Within DFT-r2SCAN, a neutral In interstitial in InC in Fm-3m (32-atom cell) is found to have a largest shift of a host atom of 0.563 Å.